Simulation summary

According to DFT (PBEsol), hexagonal NiCu (space group P-6m2, No. 187) has a ρ_0λ along c of 10.54 10⁻¹⁶ Ω m².
According to DFT (PBE), LaCo2Ge2 (space group I4/mmm) has a ρ_0λ along c of 9.257 10⁻¹⁶ Ω m².
According to PBE+D3(BJ), 1T-PtTe2 has a ρ_0λ along c of 16.49 10⁻¹⁶ Ω m².
At the DFT (PBE) level, tetragonal LaFe2P2 (space group I4/mmm, No. 139) shows a ρ_0λ along c of 8.178 10⁻¹⁶ Ω m².
At the DFT (PBE) level, hcp Tl shows a ρ_0λ along c of 9.265 10⁻¹⁶ Ω m².
At the DFT (PBEsol) level, 3R-CaSi2 (space group R-3m, No. 166) (started as R-3m (form 1)) shows a ρ_0λ along c of 35.05 10⁻¹⁶ Ω m².
At the DFT (PBEsol) level, trigonal AgCuAl3 (space group P3m1, No. 156) shows a ρ_0λ along c of 13.71 10⁻¹⁶ Ω m².
At the DFT (PBEsol) level, trigonal TaWMoAs3 (space group P3m1, No. 156) (on the lattice of TaWMoP3) shows a ρ_0λ along c of 10.98 10⁻¹⁶ Ω m².
At the DFT (PBEsol) level, rutile RuO2 shows a ρ_0λ along c of 11.13 10⁻¹⁶ Ω m².
At the DFT (PBE) level, tetragonal LaCuAl3 (space group I4mm, No. 107) shows a ρ_0λ along c of 24.93 10⁻¹⁶ Ω m².
At the DFT (PBEsol) level, tetragonal YNi2B2C (space group I4/mmm, No. 139) shows a ρ_0λ along c of 13.12 10⁻¹⁶ Ω m².